Relaxed structures from a DFT study of W on Ni's site at the 1/2⟨110⟩ edge dislocation in Ni (Fm-3m)

They can include metastable forms and reference structures, such as a clean host or a free molecule. Learned potentials proposed many of the starting structures, and made any amorphous part.

The defect in the dipole's cell (Ni743W, net moment 473.8 μB), relaxed in RPBE with the first 500 atoms held:
744
Lattice="39.1815 0 0 0.065 24.6281 2.177 0 0 8.7077" pbc="T T T"
Ni 5.108 1.244 0.644
Ni 7.734 1.296 0.631
Ni 10.379 1.299 0.629
Ni 13.014 1.258 0.639
Ni 31.193 6.863 0.636
Ni 33.701 6.915 0.635
Ni 36.202 7.001 0.634
Ni 38.684 7.111 0.64
Ni 26.06 0.731 0.725
Ni 28.665 0.705 0.728
Ni 31.269 0.728 0.726
Ni 23.46 0.802 0.715
Ni 33.866 0.796 0.716
Ni 20.858 0.911 0.698
Ni 36.464 0.9 0.699
Ni 18.248 1.038 0.679
Ni 39.068 1.021 0.682
Ni 2.495 1.144 0.663
Ni 15.633 1.165 0.658
Ni 1.95 7.242 0.672
Ni 16.267 7.271 0.694
Ni 4.35 7.377 0.751
Ni 13.881 7.39 0.792
Ni 6.726 7.414 0.866
Ni 9.112 7.386 0.933
Ni 11.504 7.396 0.901
Ni 17.029 3.124 1.344
Ni 3.725 3.226 1.322
Ni 14.4 3.247 1.309
Ni 6.372 3.305 1.284
Ni 9.052 3.316 1.261
Ni 11.738 3.307 1.273
Ni 24.807 2.797 1.403
Ni 27.382 2.752 1.409
Ni 29.956 2.751 1.409
Ni 32.53 2.794 1.404
Ni 22.227 2.881 1.39
Ni 35.106 2.874 1.392
Ni 19.637 2.994 1.37
Ni 37.691 2.981 1.375
Ni 1.107 3.103 1.352
Ni 32.411 8.943 1.363
Ni 34.887 9.013 1.372
Ni 37.35 9.117 1.386
Ni 0.614 9.246 1.412
Ni 34.765 15.207 1.408
Ni 3.046 9.382 1.454
Ni 15.171 9.404 1.471
Ni 5.475 9.473 1.51
Ni 12.743 9.474 1.529
Ni 37.196 15.342 1.452
Ni 0.458 15.472 1.48
Ni 2.919 15.581 1.495
Ni 5.393 15.655 1.505
Ni 7.874 15.692 1.512
Ni 10.355 15.694 1.513
Ni 12.835 15.663 1.506
Ni 7.901 9.487 1.557
Ni 10.321 9.48 1.565
Ni 7.706 5.32 1.839
Ni 10.4 5.315 1.826
Ni 4.979 5.29 1.928
Ni 13.115 5.297 1.888
Ni 18.449 5.08 2.047
Ni 2.304 5.186 2.016
Ni 15.824 5.208 1.991
Ni 26.131 4.813 2.101
Ni 28.675 4.793 2.104
Ni 31.219 4.811 2.102
Ni 23.583 4.872 2.093
Ni 33.765 4.868 2.095
Ni 21.026 4.964 2.076
Ni 36.318 4.956 2.081
Ni 38.884 5.065 2.058
Ni 33.618 11.035 2.101
Ni 36.073 11.129 2.122
Ni 38.519 11.255 2.146
Ni 6.521 23.87 2.143
Ni 9.123 23.899 2.14
Ni 11.729 23.88 2.143
Ni 1.777 11.389 2.175
Ni 4.22 11.498 2.208
Ni 13.998 11.509 2.219
Ni 6.668 11.551 2.242
Ni 35.863 17.345 2.189
Ni 38.304 17.478 2.225
Ni 1.602 17.592 2.234
Ni 4.101 17.68 2.233
Ni 6.608 17.737 2.232
Ni 11.627 17.743 2.233
Ni 9.118 17.758 2.233
Ni 30.05 23.306 2.238
Ni 32.679 23.351 2.227
Ni 35.293 23.446 2.207
Ni 37.903 23.568 2.189
Ni 1.325 23.69 2.171
Ni 16.931 23.709 2.169
Ni 3.924 23.797 2.155
Ni 14.329 23.814 2.152
Ni 9.111 11.559 2.261
Ni 11.552 11.55 2.251
Ni 1.19 1.083 2.85
Ni 16.941 1.103 2.846
Ni 3.801 1.199 2.83
Ni 14.324 1.217 2.825
Ni 6.419 1.277 2.813
Ni 9.055 1.302 2.806
Ni 11.7 1.285 2.81
Ni 29.938 6.85 2.813
Ni 32.447 6.885 2.813
Ni 34.953 6.954 2.812
Ni 37.446 7.053 2.812
Ni 0.732 7.174 2.829
Ni 17.476 7.196 2.843
Ni 34.812 13.142 2.85
Ni 27.362 0.712 2.904
Ni 29.968 0.711 2.905
Ni 24.76 0.761 2.898
Ni 32.568 0.757 2.899
Ni 35.164 0.845 2.885
Ni 22.16 0.853 2.884
Ni 19.554 0.973 2.865
Ni 37.765 0.959 2.868
Ni 3.156 7.313 2.882
Ni 15.07 7.342 2.914
Ni 37.253 13.266 2.881
Ni 0.512 13.399 2.909
Ni 2.961 13.516 2.931
Ni 5.305 19.762 2.947
Ni 7.85 19.805 2.942
Ni 10.393 19.809 2.942
Ni 12.938 19.773 2.947
Ni 5.539 7.412 2.986
Ni 12.693 7.405 3.028
Ni 5.42 13.593 2.951
Ni 7.882 13.627 2.967
Ni 10.342 13.628 2.97
Ni 12.802 13.6 2.956
Ni 36.792 19.465 3.01
Ni 0.195 19.583 2.977
Ni 2.755 19.685 2.958
Ni 7.917 7.398 3.088
Ni 10.31 7.385 3.107
Ni 34.149 19.347 3.078
Ni 7.709 3.316 3.446
Ni 10.396 3.313 3.439
Ni 38.988 3.041 3.541
Ni 18.335 3.058 3.535
Ni 2.413 3.166 3.515
Ni 15.718 3.189 3.505
Ni 5.044 3.275 3.48
Ni 13.074 3.287 3.467
Ni 33.65 8.973 3.544
Ni 28.669 2.746 3.586
Ni 23.518 2.835 3.574
Ni 26.095 2.769 3.584
Ni 31.243 2.767 3.585
Ni 33.817 2.83 3.576
Ni 20.934 2.935 3.558
Ni 36.397 2.925 3.561
Ni 36.121 9.061 3.555
Ni 38.576 9.179 3.574
Ni 1.832 9.315 3.608
Ni 35.98 15.273 3.609
Ni 38.416 15.409 3.645
Ni 3.975 21.765 3.647
Ni 6.55 21.832 3.638
Ni 11.697 21.841 3.638
Ni 14.274 21.78 3.647
Ni 9.123 21.859 3.636
Ni 4.26 9.437 3.658
Ni 13.957 9.45 3.677
Ni 6.689 9.487 3.714
Ni 9.111 9.482 3.743
Ni 11.531 9.481 3.729
Ni 1.686 15.53 3.666
Ni 4.155 15.623 3.677
Ni 6.633 15.678 3.686
Ni 9.115 15.697 3.69
Ni 11.595 15.683 3.687
Ni 32.739 21.32 3.747
Ni 35.373 21.423 3.711
Ni 37.983 21.548 3.684
Ni 1.394 21.666 3.663
Ni 9.055 5.318 4.001
Ni 11.751 5.312 4.023
Ni 6.346 5.315 4.052
Ni 14.48 5.262 4.12
Ni 19.742 5.019 4.241
Ni 37.598 5.008 4.248
Ni 0.997 5.125 4.218
Ni 17.145 5.144 4.201
Ni 3.63 5.245 4.156
Ni 24.858 4.838 4.275
Ni 27.404 4.798 4.28
Ni 29.947 4.797 4.28
Ni 32.491 4.835 4.277
Ni 22.306 4.915 4.263
Ni 35.04 4.909 4.266
Ni 34.847 11.077 4.288
Ni 37.297 11.19 4.31
Ni 0.557 11.322 4.337
Ni 34.66 17.274 4.329
Ni 2.625 23.747 4.339
Ni 5.222 23.839 4.325
Ni 15.63 23.765 4.337
Ni 7.821 23.89 4.318
Ni 10.426 23.895 4.318
Ni 13.029 23.852 4.323
Ni 2.998 11.449 4.368
Ni 5.444 11.532 4.402
Ni 12.774 11.536 4.413
Ni 7.89 11.559 4.431
Ni 10.331 11.557 4.436
Ni 37.078 17.414 4.389
Ni 0.359 17.538 4.409
Ni 2.849 17.64 4.411
Ni 5.354 17.713 4.409
Ni 12.881 17.723 4.41
Ni 7.863 17.752 4.409
Ni 10.373 17.755 4.41
Ni 31.367 23.322 4.411
Ni 33.986 23.393 4.394
Ni 36.598 23.506 4.375
Ni 18.234 23.647 4.355
Ni 39.206 23.63 4.357
Ni 18.248 1.038 5.032
Ni 39.068 1.021 5.036
Ni 2.495 1.144 5.017
Ni 5.109 1.244 4.998
Ni 15.633 1.165 5.012
Ni 7.734 1.296 4.985
Ni 10.379 1.299 4.983
Ni 13.014 1.258 4.993
Ni 31.193 6.863 4.99
Ni 33.701 6.915 4.989
Ni 36.202 7.001 4.988
Ni 38.684 7.111 4.994
Ni 1.95 7.242 5.026
Ni 16.267 7.271 5.048
Ni 36.033 13.2 5.043
Ni 26.06 0.731 5.079
Ni 28.665 0.706 5.082
Ni 31.269 0.728 5.08
Ni 23.46 0.802 5.069
Ni 33.866 0.796 5.069
Ni 20.858 0.911 5.052
Ni 36.464 0.9 5.053
Ni 4.35 7.376 5.105
Ni 13.881 7.39 5.146
Ni 38.473 13.333 5.073
Ni 1.735 13.461 5.097
Ni 4.189 13.56 5.118
Ni 6.651 13.615 5.137
Ni 9.112 13.63 5.148
Ni 11.572 13.618 5.142
Ni 1.477 19.636 5.143
Ni 4.031 19.727 5.128
Ni 14.212 19.741 5.128
Ni 6.578 19.788 5.12
Ni 9.122 19.812 5.119
Ni 11.665 19.796 5.121
Ni 6.726 7.414 5.22
Ni 35.48 19.403 5.214
Ni 38.089 19.525 5.168
Ni 9.112 7.386 5.287
Ni 11.504 7.395 5.255
Ni 6.372 3.305 5.638
Ni 9.051 3.316 5.615
Ni 11.738 3.307 5.626
Ni 22.227 2.881 5.744
Ni 35.106 2.874 5.746
Ni 19.637 2.994 5.724
Ni 37.691 2.981 5.728
Ni 1.107 3.103 5.706
Ni 17.029 3.124 5.698
Ni 3.725 3.226 5.675
Ni 14.4 3.247 5.663
Ni 32.411 8.943 5.716
Ni 34.887 9.013 5.726
Ni 37.35 9.117 5.739
Ni 24.807 2.797 5.757
Ni 27.382 2.752 5.762
Ni 29.956 2.751 5.763
Ni 32.53 2.794 5.758
Ni 0.614 9.246 5.765
Ni 3.046 9.382 5.808
Ni 15.171 9.404 5.825
Ni 34.765 15.207 5.761
Ni 37.196 15.342 5.806
Ni 0.458 15.472 5.834
Ni 2.919 15.581 5.849
Ni 0.1 21.609 5.85
Ni 2.686 21.719 5.832
Ni 15.564 21.736 5.831
Ni 5.263 21.803 5.819
Ni 12.985 21.815 5.818
Ni 7.837 21.851 5.813
Ni 10.41 21.855 5.814
Ni 5.475 9.473 5.864
Ni 7.901 9.487 5.911
Ni 10.321 9.48 5.919
Ni 12.743 9.474 5.883
Ni 5.393 15.655 5.858
Ni 7.874 15.692 5.866
Ni 10.355 15.694 5.867
Ni 12.835 15.663 5.86
Ni 34.06 21.365 5.905
Ni 36.681 21.485 5.874
Ni 7.706 5.32 6.193
Ni 10.4 5.315 6.18
Ni 13.115 5.297 6.241
Ni 15.824 5.208 6.345
Ni 4.98 5.29 6.282
Ni 23.583 4.872 6.447
Ni 33.765 4.868 6.449
Ni 21.026 4.964 6.43
Ni 36.318 4.956 6.435
Ni 18.449 5.08 6.401
Ni 38.884 5.065 6.412
Ni 2.304 5.186 6.37
Ni 26.131 4.813 6.455
Ni 28.675 4.793 6.458
Ni 31.219 4.811 6.456
Ni 33.618 11.035 6.455
Ni 36.073 11.129 6.476
Ni 38.519 11.255 6.5
Ni 1.777 11.389 6.529
Ni 35.863 17.345 6.543
Ni 37.903 23.568 6.542
Ni 1.325 23.69 6.525
Ni 16.931 23.709 6.523
Ni 3.924 23.797 6.508
Ni 14.329 23.814 6.506
Ni 6.521 23.87 6.497
Ni 9.123 23.899 6.494
Ni 11.729 23.88 6.496
Ni 4.22 11.498 6.562
Ni 13.998 11.509 6.572
Ni 6.668 11.551 6.596
Ni 9.111 11.559 6.614
Ni 11.552 11.55 6.605
Ni 38.304 17.478 6.579
Ni 1.602 17.592 6.588
Ni 4.101 17.68 6.587
Ni 6.608 17.737 6.586
Ni 11.627 17.743 6.587
Ni 9.118 17.758 6.587
Ni 30.05 23.306 6.592
Ni 32.679 23.351 6.581
Ni 35.293 23.446 6.561
Ni 35.164 0.845 7.239
Ni 22.16 0.853 7.238
Ni 19.554 0.973 7.219
Ni 37.765 0.959 7.222
Ni 1.19 1.083 7.204
Ni 16.941 1.103 7.2
Ni 3.801 1.199 7.184
Ni 14.324 1.217 7.179
Ni 6.419 1.277 7.167
Ni 9.056 1.302 7.16
Ni 11.699 1.285 7.164
Ni 29.938 6.85 7.167
Ni 32.447 6.885 7.167
Ni 34.953 6.954 7.166
Ni 37.446 7.053 7.167
Ni 0.732 7.174 7.183
Ni 17.476 7.196 7.197
Ni 3.156 7.313 7.236
Ni 34.812 13.142 7.204
Ni 37.253 13.266 7.235
Ni 27.362 0.712 7.258
Ni 29.968 0.711 7.259
Ni 24.76 0.761 7.252
Ni 32.568 0.757 7.253
Ni 15.07 7.342 7.268
Ni 5.539 7.412 7.34
Ni 0.512 13.399 7.263
Ni 2.961 13.516 7.285
Ni 5.42 13.593 7.305
Ni 7.882 13.627 7.321
Ni 10.342 13.628 7.324
Ni 12.802 13.6 7.31
Ni 0.195 19.583 7.331
Ni 2.755 19.685 7.312
Ni 5.305 19.762 7.3
Ni 7.85 19.805 7.296
Ni 10.393 19.809 7.296
Ni 12.938 19.773 7.301
Ni 7.917 7.398 7.442
Ni 12.694 7.405 7.382
Ni 34.149 19.347 7.432
Ni 36.792 19.465 7.364
Ni 10.31 7.385 7.461
Ni 5.044 3.275 7.834
Ni 7.709 3.316 7.8
Ni 10.396 3.314 7.793
Ni 13.074 3.287 7.821
Ni 28.669 2.746 7.94
Ni 23.518 2.835 7.928
Ni 26.095 2.769 7.938
Ni 31.243 2.767 7.939
Ni 33.817 2.83 7.93
Ni 20.934 2.935 7.912
Ni 36.397 2.925 7.915
Ni 38.988 3.041 7.895
Ni 18.335 3.058 7.889
Ni 2.413 3.167 7.869
Ni 15.718 3.19 7.859
Ni 33.65 8.973 7.898
Ni 36.121 9.061 7.909
Ni 38.576 9.179 7.928
Ni 1.832 9.315 7.962
Ni 4.26 9.437 8.012
Ni 13.957 9.45 8.031
Ni 35.98 15.273 7.963
Ni 38.416 15.409 7.999
Ni 1.686 15.53 8.02
Ni 4.155 15.623 8.031
Ni 6.633 15.678 8.04
Ni 9.115 15.697 8.045
Ni 11.595 15.683 8.042
Ni 37.984 21.548 8.038
Ni 1.394 21.666 8.017
Ni 3.975 21.765 8.001
Ni 6.55 21.832 7.992
Ni 11.697 21.841 7.992
Ni 14.274 21.78 8.001
Ni 9.123 21.859 7.99
Ni 6.689 9.487 8.068
Ni 9.111 9.482 8.098
Ni 11.531 9.481 8.083
Ni 32.739 21.32 8.101
Ni 35.373 21.423 8.065
Ni 6.346 5.315 8.406
Ni 9.054 5.318 8.355
Ni 11.751 5.312 8.377
Ni 3.63 5.245 8.51
Ni 14.48 5.262 8.474
Ni 24.858 4.838 8.629
Ni 27.404 4.798 8.634
Ni 29.947 4.797 8.635
Ni 32.491 4.835 8.631
Ni 22.306 4.915 8.617
Ni 35.04 4.909 8.62
Ni 19.742 5.019 8.595
Ni 37.598 5.008 8.602
Ni 0.997 5.125 8.572
Ni 17.145 5.144 8.556
Ni 34.847 11.077 8.642
Ni 37.297 11.19 8.664
Ni 0.557 11.322 8.691
Ni 2.998 11.449 8.722
Ni 34.66 17.274 8.683
Ni 37.078 17.414 8.743
Ni 33.986 23.393 8.749
Ni 36.598 23.506 8.729
Ni 18.234 23.647 8.709
Ni 39.206 23.63 8.711
Ni 2.625 23.747 8.694
Ni 5.222 23.839 8.679
Ni 15.63 23.765 8.691
Ni 7.821 23.89 8.672
Ni 10.426 23.895 8.672
Ni 13.029 23.852 8.677
Ni 5.444 11.532 8.757
Ni 12.774 11.536 8.767
Ni 7.89 11.559 8.785
Ni 10.331 11.557 8.79
Ni 0.359 17.538 8.763
Ni 2.85 17.64 8.765
Ni 5.354 17.713 8.763
Ni 12.881 17.723 8.764
Ni 7.863 17.752 8.763
Ni 10.373 17.755 8.764
Ni 31.367 23.322 8.765
Ni 36.033 13.2 9.397
Ni 38.473 13.333 9.427
Ni 1.735 13.461 9.452
Ni 4.189 13.56 9.472
Ni 6.651 13.615 9.491
Ni 9.112 13.63 9.502
Ni 11.572 13.618 9.496
Ni 38.089 19.525 9.522
Ni 1.477 19.636 9.497
Ni 4.031 19.727 9.482
Ni 14.212 19.741 9.482
Ni 6.578 19.788 9.475
Ni 9.121 19.812 9.473
Ni 11.665 19.796 9.475
Ni 35.48 19.403 9.569
Ni 36.681 21.485 10.228
Ni 0.1 21.609 10.204
Ni 2.686 21.719 10.186
Ni 15.564 21.736 10.185
Ni 5.263 21.803 10.173
Ni 12.985 21.815 10.173
Ni 7.837 21.851 10.168
Ni 10.41 21.855 10.168
Ni 34.06 21.365 10.259
Ni 28.683 6.846 0.636
Ni 23.667 6.918 0.637
Ni 26.174 6.864 0.637
Ni 21.171 7.008 0.637
Ni 18.698 7.127 0.649
Ni 24.971 8.944 1.366
Ni 27.449 8.912 1.357
Ni 29.93 8.911 1.356
Ni 22.498 9.017 1.377
Ni 20.04 9.131 1.393
Ni 17.599 9.268 1.423
Ni 25.083 15.135 1.367
Ni 32.34 15.127 1.352
Ni 22.627 15.221 1.417
Ni 20.196 15.358 1.449
Ni 17.758 15.49 1.479
Ni 15.303 15.596 1.496
Ni 28.711 17.221 1.935
Ni 26.325 17.203 1.99
Ni 31.097 17.195 1.989
Ni 23.775 11.024 2.117
Ni 26.234 10.989 2.085
Ni 28.695 10.974 2.074
Ni 31.156 10.986 2.082
Ni 21.323 11.14 2.126
Ni 18.879 11.272 2.15
Ni 23.938 17.234 2.088
Ni 33.47 17.217 2.102
Ni 16.441 11.409 2.182
Ni 21.538 17.361 2.181
Ni 19.102 17.495 2.224
Ni 16.628 17.609 2.234
Ni 14.132 17.694 2.234
Ni 27.405 23.309 2.238
Ni 24.774 23.358 2.228
Ni 22.152 23.459 2.209
Ni 19.538 23.584 2.189
Ni 24.92 6.886 2.814
Ni 27.428 6.851 2.813
Ni 22.417 6.958 2.813
Ni 19.93 7.065 2.817
Ni 27.481 13.049 2.789
Ni 29.922 13.045 2.788
Ni 25.035 13.07 2.823
Ni 32.366 13.067 2.815
Ni 22.586 13.149 2.857
Ni 20.145 13.278 2.88
Ni 17.706 13.416 2.909
Ni 15.258 13.53 2.933
Ni 20.638 19.48 3.021
Ni 18.049 19.601 2.981
Ni 15.488 19.702 2.959
Ni 23.297 19.36 3.092
Ni 26.022 19.298 3.182
Ni 28.721 19.289 3.22
Ni 31.425 19.288 3.183
Ni 26.21 8.924 3.537
Ni 28.691 8.907 3.531
Ni 31.171 8.922 3.535
Ni 26.302 15.124 3.505
Ni 28.71 15.124 3.48
Ni 31.127 15.117 3.502
Ni 23.733 8.971 3.552
Ni 21.266 9.07 3.56
Ni 18.816 9.196 3.581
Ni 16.384 9.339 3.622
Ni 23.854 15.164 3.552
Ni 33.553 15.157 3.557
Ni 21.402 15.283 3.603
Ni 18.98 15.424 3.643
Ni 16.534 15.546 3.665
Ni 14.07 15.634 3.678
Ni 24.71 21.332 3.748
Ni 22.067 21.432 3.715
Ni 19.45 21.564 3.688
Ni 16.856 21.684 3.664
Ni 27.383 21.294 3.779
Ni 30.069 21.289 3.779
Ni 27.51 17.218 4.126
Ni 29.903 17.212 4.127
Ni 25.124 17.205 4.202
Ni 32.281 17.19 4.22
Ni 25.006 11.007 4.275
Ni 27.467 10.977 4.253
Ni 29.927 10.976 4.253
Ni 32.388 11.005 4.268
Ni 22.546 11.082 4.295
Ni 20.096 11.2 4.313
Ni 17.658 11.341 4.342
Ni 22.739 17.276 4.306
Ni 15.219 11.466 4.376
Ni 20.328 17.424 4.385
Ni 17.87 17.554 4.408
Ni 15.383 17.655 4.411
Ni 26.087 23.329 4.41
Ni 28.728 23.303 4.416
Ni 23.462 23.402 4.394
Ni 20.846 23.517 4.375
Ni 28.683 6.846 4.99
Ni 23.667 6.918 4.99
Ni 26.174 6.863 4.99
Ni 21.171 7.007 4.99
Ni 18.698 7.126 5.002
Ni 28.703 13.045 4.961
Ni 23.81 13.099 5.008
Ni 26.263 13.052 4.977
Ni 31.144 13.05 4.976
Ni 33.59 13.096 5.009
Ni 21.359 13.203 5.041
Ni 18.923 13.347 5.072
Ni 16.482 13.478 5.098
Ni 14.03 13.57 5.122
Ni 16.767 19.654 5.145
Ni 21.965 19.41 5.225
Ni 19.342 19.539 5.175
Ni 24.681 19.339 5.311
Ni 32.792 19.307 5.309
Ni 27.378 19.294 5.39
Ni 30.069 19.286 5.389
Ni 24.971 8.942 5.72
Ni 27.453 8.905 5.709
Ni 29.932 8.91 5.709
Ni 22.497 9.015 5.731
Ni 20.036 9.122 5.744
Ni 25.077 15.137 5.687
Ni 27.504 15.122 5.665
Ni 29.919 15.119 5.661
Ni 32.34 15.126 5.704
Ni 22.623 15.212 5.74
Ni 17.598 9.267 5.777
Ni 20.193 15.35 5.803
Ni 17.758 15.488 5.832
Ni 15.303 15.595 5.848
Ni 26.049 21.315 5.945
Ni 31.408 21.296 5.942
Ni 23.385 21.376 5.906
Ni 20.759 21.495 5.876
Ni 18.153 21.625 5.851
Ni 28.727 21.291 5.961
Ni 26.313 17.216 6.331
Ni 28.707 17.22 6.289
Ni 31.095 17.194 6.342
Ni 26.244 10.97 6.434
Ni 28.698 10.971 6.427
Ni 31.158 10.985 6.436
Ni 23.926 17.25 6.426
Ni 23.775 11.035 6.459
Ni 21.312 11.116 6.474
Ni 18.876 11.269 6.503
Ni 16.439 11.409 6.536
Ni 33.469 17.216 6.456
Ni 21.536 17.353 6.532
Ni 19.539 23.582 6.541
Ni 19.103 17.491 6.578
Ni 16.628 17.608 6.588
Ni 14.132 17.694 6.587
Ni 27.407 23.312 6.593
Ni 24.772 23.36 6.58
Ni 22.153 23.456 6.561
Ni 27.488 13.041 7.141
Ni 29.925 13.043 7.141
Ni 27.428 6.849 7.167
Ni 24.92 6.886 7.168
Ni 22.417 6.958 7.167
Ni 19.93 7.062 7.171
Ni 22.576 13.135 7.2
Ni 25.043 13.061 7.166
Ni 32.368 13.065 7.168
Ni 20.137 13.271 7.233
Ni 17.703 13.415 7.262
Ni 15.257 13.53 7.287
Ni 18.051 19.599 7.334
Ni 15.488 19.702 7.312
Ni 23.296 19.374 7.442
Ni 20.647 19.476 7.374
Ni 26.021 19.309 7.537
Ni 31.426 19.288 7.536
Ni 28.723 19.289 7.575
Ni 28.732 15.122 7.833
Ni 26.21 8.921 7.892
Ni 28.69 8.907 7.886
Ni 31.171 8.922 7.89
Ni 23.733 8.975 7.902
Ni 21.266 9.067 7.915
Ni 18.817 9.196 7.936
Ni 26.313 15.123 7.852
Ni 31.137 15.116 7.856
W 23.856 15.183 7.908
Ni 33.554 15.156 7.911
Ni 16.385 9.34 7.976
Ni 21.394 15.282 7.96
Ni 18.96 15.426 7.998
Ni 16.526 15.547 8.019
Ni 14.069 15.634 8.032
Ni 19.453 21.562 8.039
Ni 16.857 21.684 8.017
Ni 24.708 21.335 8.103
Ni 27.384 21.295 8.135
Ni 30.07 21.289 8.133
Ni 22.066 21.439 8.069
Ni 27.525 17.216 8.475
Ni 29.91 17.213 8.481
Ni 25.005 11.003 8.626
Ni 27.465 10.977 8.607
Ni 29.926 10.976 8.607
Ni 32.388 11.004 8.622
Ni 22.547 11.078 8.647
Ni 25.155 17.23 8.579
Ni 32.285 17.191 8.575
Ni 20.1 11.202 8.667
Ni 17.66 11.342 8.696
Ni 15.22 11.466 8.731
Ni 22.731 17.309 8.674
Ni 20.319 17.429 8.74
Ni 23.462 23.404 8.749
Ni 20.844 23.52 8.728
Ni 17.866 17.556 8.763
Ni 15.381 17.656 8.765
Ni 26.087 23.328 8.764
Ni 28.729 23.303 8.771
Ni 28.702 13.045 9.314
Ni 26.263 13.051 9.334
Ni 31.144 13.051 9.329
Ni 23.81 13.094 9.374
Ni 33.59 13.096 9.363
Ni 21.362 13.207 9.401
Ni 18.926 13.35 9.426
Ni 16.484 13.479 9.452
Ni 14.031 13.57 9.476
Ni 19.34 19.543 9.528
Ni 16.766 19.655 9.499
Ni 21.951 19.444 9.593
Ni 24.639 19.329 9.671
Ni 27.371 19.29 9.742
Ni 30.069 19.287 9.743
Ni 32.792 19.307 9.663
Ni 27.508 15.123 10.016
Ni 29.92 15.12 10.016
Ni 20.75 21.506 10.233
Ni 18.15 21.627 10.205
Ni 26.041 21.303 10.296
Ni 28.725 21.289 10.315
Ni 31.408 21.296 10.296
Ni 23.383 21.385 10.265
